DFT results

Crystal, Functional, Ideal work of separation (W_sep) [J m-2], Minimum distance across the interface d_min [Å]
"Amm2 KNbO3(010) on Fd-3m Si(100), fit 4", r²SCAN+rVV10, 1.36, 1.68